DFT results

When TaNb9 (P4/mmm) (-1% biaxial strain in the (001) plane) is calculated with r2SCAN (remark: doubtful), the energy relative to the unstrained cell is 2.289 meV/atom.

When RuZrNbN₂ (R3m, No. 160) ([0001] axis strained by -3%, remaining dimensions unchanged) is calculated with MACE-MPA-0 (machine-learned potential), the energy relative to the unstrained cell is 13.51 meV/atom and the uniaxial stress, positive in tension is -11.81 GPa.